{"compound": "an O vacancy with added H near the interface of monoclinic HfO2(001) on amorphous SiO2", "system": "5.9 Å into the monoclinic HfO2 from interface 1", "method": "TASK", "remark": "one site in one model; shallow levels aren't counted; the passivant doesn't stay bonded at the defect; includes a wider rearrangement of the stack; its depth differs with its charge", "favored charge state at EF = EV of monoclinic HfO2 [e]": 3, "thermodynamically stable charge q with EF at EC of monoclinic HfO2 [e]": -1}